Simulation summary

Sn at the Σ13 (431)[-111] STGB in bcc Mo, segregation site: most open Mo, boundary area per solute atom = 1.01 nm² by r²SCAN (remark: this method missed its lab check) => energy change on moving the solute from a substitutional site in bulk Mo to the segregation site -0.74 eV